Calculations on triclinic C16 Sc1 Ta8 Tm7 (P-1, No. 2) with r2SCAN meta-GGA yield a volume of 12.6 Å³ per atom. With r2SCAN meta-GGA, we obtain for the (001) face of monoclinic RbO$_3$ (rubidium ozonide) (P2$_1$, No. 4) a surface energy of 0.17 J/m². Calculations on Na4TeO5 (P-1) with r2SCAN meta-GGA yield a bulk modulus of 66 GPa. Calculations on interstitial Fe in Zn4Se3S (R3m) with the study of a defect (r2SCAN, against HSE06's band edges) yield a defect's formation energy in mid-gap, under the growth that favours it of 2.33 eV and an interstitial's formation energy in mid-gap, from its element of 2.33 eV.